At the rev-vdW-DF2 level, CCHCO adsorbed on Ir(111) precovered with 4.8 CH3C per nm² (1.03 nm² cell) shows a smallest bond length between C of the adsorbate and Ir of the surface of 1.98 angstrom, a longest intra-adsorbate C-C bond length of 1.51 angstrom, a C–H bond length in the adsorbate of 1.10 angstrom and a C–O bond length in the adsorbate of 1.22 angstrom.